DFT results

initially clean Cu(111) after adsorption of 9.1 O atoms per nm², 0.66 nm² cell by r2SCAN+rVV10 (remark: a rebuilt layer, which a real surface needn't reach; from a provisional projection) → mean ICOHP per O–Cu bond for added O coordinated to 4 Cu and lying more than 0.6 Å below at least one of them -2.31 eV, mean ICOBI bond order of O–Cu bonds for an added O atom bound to 4 Cu with at least one of them over 0.6 Å higher than itself 0.29